DFT results

The (331) surface of GaRhSc2 (Fm-3m, #225) was studied in r²SCAN+rVV10, where its surface energy equals 1.68 J/m2. The (310) surface of NdPt2Zn9 (I41/amd, #141) was studied in DFT-r2SCAN, where its surface energy equals 1.25 J/m2.